Calculated properties

formula & system & theory & remark & lattice parameter a [Å] & c [Å] \\
\hline
layered hexagonal AlN alloyed with Ca and Si (16.7% and 16.7% of the cation sublattice, respectively), flat layers imposed & clamped to the wurtzite phase's (0001) plane at +3% biaxial strain, one quasi-random Al32Ca8Si8N48 cell & DFT-PBEsol & not checked against measurements & 3.283 & 4.407 \\